{"compound": "Al2GaIn3N6", "space_group": "P3m1, #156", "system": "(0001) plane strained biaxially by -1.2%", "method": "GGA-PBEsol", "computed min. direct gap [eV]": 0.393}
{"compound": "Ba2BN2Cl", "space_group": "R-3m, #166", "method": "GGA-PBEsol", "GH [GPa]": 11.60, "modulus of elasticity (Hill average) [GPa]": 32.03, "elastic stiffness constant C11 [GPa]": 73.20, "elastic stiffness constant C12 [GPa]": 39.08, "elastic stiffness constant C13 [GPa]": 31.50}
{"compound": "Pt2Ru4WTa", "space_group": "I4/mmm, #139", "method": "LDA", "density of states N(E) averaged over approximately EF ± 0.2 eV [states/eV per atom]": 0.602}
{"compound": "Sn2CGe", "space_group": "R3m", "method": "HSE", "computed VBM–CBM gap [eV]": 0.00}
{"compound": "VNbTa2S8", "space_group": "Pmm2, #25", "method": "HSE06+D3(BJ)", "remark": "doubtful: the cell isn't fully relaxed", "cell volume per atom [Å3/atom]": 18.1}
{"compound": "AgTeO", "space_group": "P1, #1", "system": "(001) plane strained biaxially by -1%", "method": "r²SCAN", "ε(0)": 14.7}
{"compound": "GaAlNP", "space_group": "P3m1", "system": "-2.25% uniaxial strain along [11-20], other dimensions held", "method": "r²SCAN", "average nearest-neighbor distance ⟨dNN⟩ [Å]": 2.033, "shortest Ga nearest-neighbour distance [Å]": 2.066, "maximum first-shell bond length around gallium [Å]": 2.342}
{"compound": "Ga3InN3As", "space_group": "Cm, #8", "method": "r²SCAN", "cell volume per atom [Å3/atom]": 15.0}
{"compound": "B3PAsSb", "space_group": "P3m1, #156", "system": "-1.6% axial strain in the [0001] direction", "method": "HSE", "computed VBM–CBM gap [eV]": 1.16}
{"compound": "Ag4I3Cl", "space_group": "Pm-3m, #221", "method": "PET-OMAD-S (machine-learned potential)", "cell volume per atom [Å3/atom]": 25.4}
{"compound": "Sc2SnSe4", "space_group": "C2/m", "method": "HSE", "computed VBM–CBM gap [eV]": 0.67}
{"compound": "Rb2KAu3As2", "space_group": "R-3m", "system": "at 2 GPa", "method": "CHGNet 0.3.0 (machine-learned potential)", "cell volume per atom [Å3/atom]": 27.9}
{"compound": "AlGa5N4P2", "space_group": "P3m1, #156", "method": "LDA", "remark": "doubtful: it includes the strain energy of another functional's geometry", "formation energy per atom [eV atom⁻¹]": -0.53}
{"compound": "Cu2CdSnSSe3", "space_group": "Cm", "system": "+3% uniaxial strain along [010]", "method": "MACE-MPA-0 (machine-learned potential)", "strain energy [meV/atom]": 3.803, "uniaxial normal stress (compression negative) [GPa]": 1.666}
{"compound": "BaSrCa2Bi2O", "space_group": "I4mm", "method": "BLYP", "softest optical mode frequency at q = 0 (negative if unstable) [cm-1]": 48.84}
{"compound": "sodium aluminum molybdate", "space_group": "P-3m1, #164", "method": "PET-MAD-S 1.6 (machine-learned potential)", "GH [GPa]": 26.15, "modulus of elasticity (Hill average) [GPa]": 67.49, "elastic stiffness constant C11 [GPa]": 148.2, "elastic stiffness constant C12 [GPa]": 67.86, "elastic stiffness constant C13 [GPa]": 21.64, "elastic stiffness constant C33 [GPa]": 51.80}
{"compound": "Ga3NPSb", "space_group": "P3m1, #156", "method": "rVV10", "computed VBM–CBM gap [eV]": 0.00}
{"compound": "Hg2Zn2STe2Se", "space_group": "Pm", "method": "r²SCAN", "mass density [g/cc]": 6.660, "average nearest-neighbor distance ⟨dNN⟩ [Å]": 2.520, "lattice parameter a [Å]": 7.466, "length of lattice vector b [Å]": 4.284, "c-axis length [Å]": 7.471, "angle β between the conventional lattice vectors a and c [°]": 110.4}
{"compound": "GaAlCu2O4", "space_group": "P-3m1, #164", "system": "1/1 superlattice", "method": "PET-MAD-S 1.6 (machine-learned potential)", "GH [GPa]": 79.80, "modulus of elasticity (Hill average) [GPa]": 207.8, "highest zone-center phonon frequency of the computed cell [cm-1]": 777.1, "Poisson's ratio (Voigt–Reuss–Hill average)": 0.302, "speed of sound (longitudinal, polycrystalline) [km s⁻¹]": 7.003, "polycrystalline transverse sound velocity [km s⁻¹]": 3.730}
{"compound": "Sc2CoAg", "space_group": "P4/mmm", "method": "HSE12s", "polycrystalline transverse sound velocity [km s⁻¹]": 2.877, "Debye temperature from elastic constants [K]": 358.1}
{"compound": "MgCd2S2Se", "space_group": "Imm2", "method": "PET-OMAD-S (machine-learned potential)", "cell volume per atom [Å3/atom]": 25.1}
{"compound": "manganese aluminum", "space_group": "P4/mmm, #123", "system": "under 5 GPa pressure", "method": "PBEsol+SOC", "net magnetization [Bohr magnetons per atom]": 0.90}
{"compound": "GaNi2Pt", "space_group": "I-4m2, #119", "method": "GGA-PBEsol", "net magnetization [Bohr magnetons per atom]": 0.03}
{"compound": "Tl4SbPBi2", "space_group": "I-4, #82", "method": "GGA-PBEsol", "formation energy per atom [eV atom⁻¹]": 0.23}
{"compound": "strontium thioaluminate", "space_group": "I422, #97", "method": "PBEsol+D3(BJ)", "cell volume per atom [Å3/atom]": 21.9}
{"compound": "PtCuAsS2", "space_group": "Cmc21", "system": "on the lattice of PtCuPS2", "method": "GGA-PBEsol", "average nearest-neighbor distance ⟨dNN⟩ [Å]": 2.238, "average distance from the As site to its 4 nearest neighbors [Å]": 2.372}
{"compound": "La5YAu4Zn2", "space_group": "I4mm", "method": "vdW-DF-C09", "remark": "doubtful: it includes the strain energy of another functional's geometry", "formation energy per atom [eV atom⁻¹]": -0.56}
{"compound": "Ba3Sr3As2PBr3", "space_group": "Cm", "method": "r²SCAN", "formation energy per atom [eV atom⁻¹]": -1.90}
{"compound": "Cd2Mg4Te3S3", "space_group": "P1, #1", "method": "r²SCAN", "mass density [g/cc]": 3.892, "average nearest-neighbor distance ⟨dNN⟩ [Å]": 2.554, "lattice parameter a [Å]": 7.464, "length of lattice vector b [Å]": 7.478, "c-axis length [Å]": 7.481, "average distance from the Cd site to its 4 nearest neighbors [Å]": 2.674}
{"compound": "Bi2CuBa2Li", "space_group": "P-6m2, #187", "method": "PET-MAD-S 1.6+D3(BJ) (machine-learned potential)", "elastic stiffness constant C44 [GPa]": 23.60, "Poisson's ratio (Voigt–Reuss–Hill average)": 0.232, "speed of sound (longitudinal, polycrystalline) [km s⁻¹]": 3.044, "polycrystalline transverse sound velocity [km s⁻¹]": 1.799, "Debye temperature from elastic constants [K]": 188.4}
{"compound": "AgRbH3", "space_group": "I4/mmm, #139", "method": "PET-OMat-S (machine-learned potential)", "elastic stiffness constant C44 [GPa]": 13.30, "Poisson's ratio (Voigt–Reuss–Hill average)": 0.195, "speed of sound (longitudinal, polycrystalline) [km s⁻¹]": 2.506, "polycrystalline transverse sound velocity [km s⁻¹]": 1.542, "Debye temperature from elastic constants [K]": 199.6}
{"compound": "NbTi3C2N2", "space_group": "P4mm, #99", "method": "GGA-PBEsol", "remark": "doubtful", "bulk resistivity at room temperature [uOhm cm]": 22.5}